perovskite PbTiO3, (001) film at +3% biaxial strain, space group Pmc21, pseudocubic axes a ≤ b; PBEsol on r2SCAN+rVV10 geometries (remark: not checked against measurements; functionals give different space groups); mean Born effective charge of O along a: -3.00 e; mean Born effective charge of O along b: -3.00 e; mean Born effective charge of O along c: -3.30 e
TiO₂ in the rutile structure with Gd on 2 of the Ti sites and 1 O site left vacant in 16 formula units, lowest-energy configuration found, relaxed to zero stress, space group P1, parent rutile axes with a ≤ b; PBEsol on r2SCAN+rVV10 geometries (remark: not checked against measurements; the rutile cell is partly reconstructed; the rutile cell can't hold a distortion that may lower it); mean Born effective charge of O along a: -2.81 e; mean Born effective charge of O along b: -2.78 e; mean Born effective charge of O along c: -3.29 e
rutile TiO2 with 2 Al for Ti and 1 O vacancy in 8 formula units, lowest arrangement found, (001) film clamped to the lattice of RuO2, space group Cm, the ideal rutile cell's axes a ≤ b; PBEsol on r2SCAN+rVV10 geometries (remark: not checked against measurements); mean Born effective charge of O along a: -2.59 e; mean Born effective charge of O along b: -2.59 e; mean Born effective charge of O along c: -3.02 e
perovskite SrTiO₃/BaZrO₃ (110) superlattice, 2/2 stacking of cation planes, fully relaxed cell, P2 symmetry, pseudocubic setting a ≤ b; PBEsol on r2SCAN+rVV10 geometries (remark: not checked against measurements; its symmetry isn't settled); mean Born effective charge of O along a: -3.02 e; mean Born effective charge of O along b: -3.02 e; mean Born effective charge of O along c: -2.75 e